Simulation summary

Au2Cd3 (No. 164) by DFT-r2SCAN → cell volume per atom 21.2 Å^3/atom
hafnium molybdate (No. 176) by DFT-r2SCAN → cell volume per atom 22.2 Å^3/atom
Ti19V4O48 (No. 12) by r2SCAN+U → cell volume per atom 10.5 Å^3/atom
MgHgCdZnTe4 (No. 82) by HSE06+D3 → cell volume per atom 31.5 Å^3/atom